Computed values

At the DFT-r2SCAN level, the 119Sn Mössbauer spectrum of ScNi2Sn [P63/mmc] shows an isomer shift against CaSnO3 or SnO2 (Sn) of 1.34 mm/s, a quadrupole splitting (Sn) of 0.96 mm/s, a field gradient Vzz (Sn) of -11.6 ×10²¹ V/m² and a field gradient's asymmetry (Sn) of 0.00.
At the DFT-r2SCAN level, the Mössbauer signal from 119Sn nuclei in SnPt$_{4}$Rh$_{4}$ [I4/mmm] shows an isomer shift against CaSnO3 or SnO2 (Sn) of 1.07 mm/s, a quadrupole splitting (Sn) of 0.14 mm/s, a field gradient Vzz (Sn) of -1.65 ×10²¹ V/m² and a field gradient's asymmetry (Sn) of 0.00.
At the DFT-r2SCAN level, the Mössbauer signal from 119Sn nuclei in SnNa$_{4}$O$_{4}$ [P$\bar{1}$] shows an isomer shift against CaSnO3 or SnO2 (Sn) of 0.62 mm/s, a quadrupole splitting (Sn) of 0.50 mm/s, a field gradient Vzz (Sn) of -5.96 ×10²¹ V/m² and a field gradient's asymmetry (Sn) of 0.22.
According to DFT-r2SCAN, the Mössbauer signal from 119Sn nuclei in SnCu$_{6}$Sc$_{12}$ [Im$\bar{3}$] has an isomer shift against CaSnO3 or SnO2 (Sn) of 1.59 mm/s and a quadrupole splitting (Sn) of 0.00 mm/s.
At the DFT-r2SCAN level, the Mössbauer signal from 119Sn nuclei in Sn$_{3}$Eu [Pm$\bar{3}$m] shows an isomer shift against CaSnO3 or SnO2 (Sn) of 2.52 mm/s, a quadrupole splitting (Sn) of -1.24 mm/s and a field gradient Vzz (Sn) of 14.9 ×10²¹ V/m².
According to DFT-r2SCAN, the Mössbauer signal from 119Sn nuclei in SnIrMg [P4/nmm] has an isomer shift against CaSnO3 or SnO2 (Sn) of 1.75 mm/s, a quadrupole splitting (Sn) of 0.86 mm/s, a field gradient Vzz (Sn) of -10.4 ×10²¹ V/m² and a field gradient's asymmetry (Sn) of 0.00.
At the r2SCAN+rVV10 level, the Mössbauer signal from 119Sn nuclei in Sn$_{2}$GaRbF$_{8}$ [P$\bar{1}$] shows an isomer shift against CaSnO3 or SnO2 (Sn) of 3.59 mm/s, a quadrupole splitting (Sn) of 1.26 mm/s, a field gradient Vzz (Sn) of -15.0 ×10²¹ V/m² and a field gradient's asymmetry (Sn) of 0.21.
According to DFT-r2SCAN, the Mössbauer signal from 119Sn nuclei in SnAlLa$_{3}$ [C2/m] has an isomer shift against CaSnO3 or SnO2 (Sn) of 1.91 mm/s, a quadrupole splitting (Sn) of 0.27 mm/s, a field gradient Vzz (Sn) of -3.03 ×10²¹ V/m² and a field gradient's asymmetry (Sn) of 0.63.
At the DFT-r2SCAN level, the Mössbauer signal from 119Sn nuclei in SnRh$_{3}$B [R$\bar{3}$m] shows an isomer shift against CaSnO3 or SnO2 (Sn) of 1.77 mm/s, a quadrupole splitting (Sn) of -0.95 mm/s, a field gradient Vzz (Sn) of 11.5 ×10²¹ V/m² and a field gradient's asymmetry (Sn) of 0.00.
At the DFT-r2SCAN level, the Mössbauer signal from 119Sn nuclei in Sn$_{2}$IF$_{3}$ [Cmcm] shows an isomer shift against CaSnO3 or SnO2 (Sn) of 3.80 mm/s, a quadrupole splitting (Sn) of 1.24 mm/s, a field gradient Vzz (Sn) of -14.8 ×10²¹ V/m² and a field gradient's asymmetry (Sn) of 0.25.
At the DFT-r2SCAN level, the Mössbauer signal from 119Sn nuclei in SnIn$_{3}$Pd$_{4}$Ba$_{2}$ [P$\bar{4}$m2] shows an isomer shift against CaSnO3 or SnO2 (Sn) of 1.95 mm/s, a quadrupole splitting (Sn) of 0.55 mm/s, a field gradient Vzz (Sn) of -6.66 ×10²¹ V/m² and a field gradient's asymmetry (Sn) of 0.00.
According to DFT-r2SCAN, the Mössbauer signal from 119Sn nuclei in Sn$_{2}$Pd$_{4}$LaCa [P$\bar{6}$m2] has an isomer shift against CaSnO3 or SnO2 (Sn) of 1.70 mm/s, a quadrupole splitting (Sn) of -1.35 mm/s, a field gradient Vzz (Sn) of 16.3 ×10²¹ V/m² and a field gradient's asymmetry (Sn) of 0.00.
At the DFT-r2SCAN level, the Mössbauer signal from 119Sn nuclei in BiSn$_{2}$Ag$_{7}$Mg$_{2}$ [Cmmm] shows an isomer shift against CaSnO3 or SnO2 (Sn) of 2.10 mm/s, a quadrupole splitting (Sn) of -0.49 mm/s, a field gradient Vzz (Sn) of 5.24 ×10²¹ V/m² and a field gradient's asymmetry (Sn) of 0.89.
According to DFT-r2SCAN, the 119Sn Mössbauer spectrum of In3Ga9Sn2 [Immm] has an isomer shift against CaSnO3 or SnO2 (Sn) of 2.63 mm/s, a quadrupole splitting (Sn) of 0.37 mm/s, a field gradient Vzz (Sn) of -3.90 ×10²¹ V/m² and a field gradient's asymmetry (Sn) of 0.92.
According to DFT-r2SCAN, the Mössbauer signal from 119Sn nuclei in Sn$_{2}$Y$_{6}$ON [Fm$\bar{3}$m] has an isomer shift against CaSnO3 or SnO2 (Sn) of 1.58 mm/s and a quadrupole splitting (Sn) of 0.00 mm/s.
At the DFT-r2SCAN level, the 119Sn Mössbauer spectrum of Li5Pd6Sn [Cmmm] shows an isomer shift against CaSnO3 or SnO2 (Sn) of 1.51 mm/s, a quadrupole splitting (Sn) of 0.06 mm/s, a field gradient Vzz (Sn) of -0.63 ×10²¹ V/m² and a field gradient's asymmetry (Sn) of 0.93.